First-principles data

- Ba₂O₆SnTi (P4/mmm), -1.2% uniaxial deformation along [001]: r2SCAN conduction-band effective mass 0.39 m0